DFT results

Calculations on BaPt2Zn4 (space group I4/mmm) with HSE06 yield a density of states within about 0.2 eV of the Fermi level of 0.370 states/eV per atom, a shear modulus (Hill average) of 39.82 GPa, a Young's modulus (Hill average) of 105.2 GPa, an elastic constant C11 of 153.7 GPa, an elastic constant C12 of 90.33 GPa and an elastic constant C13 of 38.76 GPa.